{"compound": "initially bare Mo(110), then modified (added H: 1.2 per nm²)", "system": "recoil ejection of H from the surface, kick along the outward normal to the H atom, which has 3 H-Mo bonds to the surface and is outermost, 0.84 nm² cell at 0 K, one trajectory after a recoil of 3.258 eV", "method": "r²SCAN molecular dynamics", "upward displacement of the H atom at 2.21 fs [angstrom]": 0.54, "upward displacement of the H atom at 4.76 fs [angstrom]": 1.07, "upward displacement of the H atom at 7.48 fs [angstrom]": 1.50, "upward displacement of the H atom at 12.16 fs [angstrom]": 2.02, "upward displacement of the H atom at 18.98 fs [angstrom]": 2.53}
{"compound": "initially clean Si(100)-p(2×2) (asymmetric dimers) with 6.8 HCl/nm² added", "system": "recoil ejection of H from the surface, T = 0 K, cell area A = 1.18 nm², E_recoil = 3.861 eV, outward and ⊥ surface, H bound to 1 surface Si, height −1.87 Å relative to the topmost atom, single trajectory", "method": "r²SCAN molecular dynamics", "upward displacement of the H atom at 50.95 fs [angstrom]": 3.51}
{"compound": "HCl-modified H:Si0.5Ge0.5(100)-(2×1) (1.6 added HCl/nm², originally one H per dimer atom)", "system": "recoil ejection of H from the surface, T = 0 K, cell area A = 1.22 nm², E_recoil = 3.315 eV, outward and ⊥ surface, H bound to 1 surface Ge, height −0.49 Å relative to the topmost atom, single trajectory", "method": "r²SCAN molecular dynamics", "upward displacement of the H atom at 2.26 fs [angstrom]": 0.53, "upward displacement of the H atom at 5.29 fs [angstrom]": 1.05, "upward displacement of the H atom at 9.86 fs [angstrom]": 1.56, "upward displacement of the H atom at 16.39 fs [angstrom]": 2.06}